Computed values

crystal  case  functional  remark  result
Cl_i in a-In2O3  at a site where it rests at charge -1 as a chloride ion, with Cl bonded to In at 2.67 Å, In at 2.84 Å, In at 2.87 Å, In at 2.88 Å, Fermi level at the conduction band minimum, against ½Cl2  HISS  a learned potential made the glass; not checked against measurements; one site in one model  defect formation energy, q = -1 -1.00 eV
Cp adsorbed on Al-terminated Al3Ta(110)  -  rev-vdW-DF2  this method missed its lab check  E_f (vs. CH4(g), H2(g)) 4.91 eV
cyclo[CH(O)CH2CH2CHCHCH]* on Rh(111)  -  r2SCAN+rVV10//rev-vdW-DF2  the same calculation in rev-vdW-DF2 missed its lab check; the slab's lower magnetic state isn't used  energy of formation from H2O(g), CH4(g) and H2(g) 5.26 eV
H_i in a-InGaZnO4  mean over 8 sites with 1 In + 1 Ga + 1 Zn around the hydroxyl's O, Fermi level at the conduction band minimum, against ½H2  HSE06  a learned potential made the glass; not checked against measurements  defect formation energy, q = +1 -0.64 eV